First-principles data

revPBE+D3(BJ) run on lutetium gallium aluminum oxide (LuGaAl2O6) (R3) finished: cell volume per atom = 10 Å³/atom